{"formula": "wurtzite GaN", "case": "Ru_Ga, charge 0, spin 1/2, about Cs symmetry, nucleus: Ga with 4 N at 1.93 to 1.96 Å, 6.39 Å from the atom with the most spin, mean of 2 alike", "xc": "HSE", "remark": "the isotropic part lacks core polarization", "Fermi contact term for ⁶⁹Ga [MHz]": 10.5, "b(⁶⁹Ga) (axial hf term, A∥ = a + 2b) [MHz]": 0.50}